{"formula": "BaIrGa₂", "sg": "P6₃/mmc", "xc": "SevenNet-0 (machine-learned potential)", "softest optical mode frequency at q = 0 (negative if unstable) [1/cm]": 24.50}
{"formula": "HfGeO₄", "sg": "Cmmm", "xc": "SevenNet-0 (machine-learned potential)", "softest optical mode frequency at q = 0 (negative if unstable) [1/cm]": 133.3}
{"formula": "Au₄SnSb", "sg": "P4mm", "xc": "PBEsol", "softest optical mode frequency at q = 0 (negative if unstable) [1/cm]": 33.83}
{"formula": "Si₃As₄", "sg": "P4̄3m", "case": "uniaxial [111] strain of -4.5%", "xc": "BLYP", "softest optical mode frequency at q = 0 (negative if unstable) [1/cm]": 103.0}
{"formula": "Ti₂Al₅", "sg": "R3̄m", "xc": "EAM (force field)", "softest optical mode frequency at q = 0 (negative if unstable) [1/cm]": 41.89}
{"formula": "TiAu₆Al₆", "sg": "Immm", "xc": "EAM (force field)", "remark": "doubtful: it relaxed to a cell whose proportions differ from the given one's by over 8%", "softest optical mode frequency at q = 0 (negative if unstable) [1/cm]": -41.72}
{"formula": "CoAl₂Si₂", "sg": "C2/m", "xc": "MACE-MPA-0 (machine-learned potential)", "softest optical mode frequency at q = 0 (negative if unstable) [1/cm]": 112.3}
{"formula": "Ag₆Cu", "sg": "R3̄", "xc": "MACE-MPA-0 (machine-learned potential)", "softest optical mode frequency at q = 0 (negative if unstable) [1/cm]": 78.65}
{"formula": "ordered Cd₀.₂₅Hg₀.₇₅S₀.₅Te₀.₅", "sg": "R3m", "xc": "Stillinger-Weber (force field)", "softest optical mode frequency at q = 0 (negative if unstable) [1/cm]": 32.26}
{"formula": "MnV₂Te₄", "sg": "Cm", "xc": "PET-OMat-S (machine-learned potential)", "remark": "doubtful: it relaxed to a cell whose proportions differ from the given one's by over 8%", "softest optical mode frequency at q = 0 (negative if unstable) [1/cm]": 71.24}
{"formula": "W3Pt2Ni", "sg": "P4/mmm", "xc": "HSE03", "softest optical mode frequency at q = 0 (negative if unstable) [1/cm]": 77.91}
{"formula": "Y5N", "sg": "R-3m", "xc": "PET-OMAD-S (machine-learned potential)", "softest optical mode frequency at q = 0 (negative if unstable) [1/cm]": 35.55}
{"formula": "AgCu₅", "sg": "P6̄2m", "xc": "HISS", "softest optical mode frequency at q = 0 (negative if unstable) [1/cm]": 87.74}
{"formula": "MgHg₂Zn₃Te₆", "sg": "Pmm2", "xc": "PBEsol", "softest optical mode frequency at q = 0 (negative if unstable) [1/cm]": 20.55}
{"formula": "AgZn₂AlSe₄", "sg": "Pm", "xc": "PET-OMat-S (machine-learned potential)", "softest optical mode frequency at q = 0 (negative if unstable) [1/cm]": 22.09}
{"formula": "ordered In₀.₅Al₀.₅Sb₀.₅As₀.₅", "sg": "Pmm2", "xc": "MACE-MPA-0 (machine-learned potential)", "softest optical mode frequency at q = 0 (negative if unstable) [1/cm]": 58.64}
{"formula": "LiNO₃", "sg": "R3̄c", "case": "uniaxial [11̄00] strain of +0.5%", "xc": "PBEsol", "softest optical mode frequency at q = 0 (negative if unstable) [1/cm]": 130.2, "mean clamped-ion dielectric constant": 2.710, "orientationally averaged refractive index in the long-wavelength limit": 1.646, "experiment": "unstrained LiNO3 (trigonal, R-3c): refractive index 1.435 (at 589 nm, least principal value)"}
{"formula": "Pt₂Cu₃", "sg": "I4/mmm", "xc": "PET-MAD-S 1.6 (machine-learned potential)", "softest optical mode frequency at q = 0 (negative if unstable) [1/cm]": 76.57}
{"formula": "C₁₁H₁₂FIN₄O₃", "sg": "P1", "case": "P = 2 GPa", "xc": "rVV10", "softest optical mode frequency at q = 0 (negative if unstable) [1/cm]": 50.02}
{"formula": "YIn4", "sg": "P21/m", "xc": "PET-OMat-S (machine-learned potential)", "softest optical mode frequency at q = 0 (negative if unstable) [1/cm]": 27.87}
{"formula": "Rb₃NiH₆", "sg": "Fm3̄m", "xc": "N12", "softest optical mode frequency at q = 0 (negative if unstable) [1/cm]": 77.42}
{"formula": "ordered Cd₀.₂Mg₀.₈Se₀.₆Te₀.₄", "sg": "Cm", "xc": "MACE-MPA-0 (machine-learned potential)", "softest optical mode frequency at q = 0 (negative if unstable) [1/cm]": 37.05}
{"formula": "SbAs₃S₄Te₂", "sg": "Cm", "xc": "PET-MAD-S 1.6 (machine-learned potential)", "softest optical mode frequency at q = 0 (negative if unstable) [1/cm]": 23.82}
{"formula": "CoNi₇", "sg": "I4/mmm", "xc": "EAM (force field)", "softest optical mode frequency at q = 0 (negative if unstable) [1/cm]": 153.9}
{"formula": "Co₃Pt₂Cu", "sg": "C2/m", "xc": "MACE-MPA-0 (machine-learned potential)", "softest optical mode frequency at q = 0 (negative if unstable) [1/cm]": 83.81}
{"formula": "Co₅Cu₇", "sg": "Cmmm", "xc": "SevenNet-l3i5 (machine-learned potential)", "softest optical mode frequency at q = 0 (negative if unstable) [1/cm]": 75.69}
{"formula": "Sn2Pb2SeTe3", "sg": "C2/m", "xc": "PET-MAD-S 1.6 (machine-learned potential)", "softest optical mode frequency at q = 0 (negative if unstable) [1/cm]": -30.33}
{"formula": "lonsdaleite (C)", "sg": "P6₃/mmc", "xc": "LDA", "softest optical mode frequency at q = 0 (negative if unstable) [1/cm]": 515.9}
{"formula": "LiCdInSe₃", "sg": "Cm", "xc": "PBEsol", "softest optical mode frequency at q = 0 (negative if unstable) [1/cm]": 43.98}
{"formula": "C₇H₃F₂N", "sg": "P2₁/m", "xc": "rVV10", "softest optical mode frequency at q = 0 (negative if unstable) [1/cm]": 39.81}
{"formula": "Al₂Nb₂C₃", "sg": "C2/m", "xc": "PET-MAD-S 1.6 (machine-learned potential)", "softest optical mode frequency at q = 0 (negative if unstable) [1/cm]": 175.2}
{"formula": "Ga₅Sb₃Se₃", "sg": "Pmm2", "xc": "PET-MAD-S 1.6 (machine-learned potential)", "softest optical mode frequency at q = 0 (negative if unstable) [1/cm]": 38.29}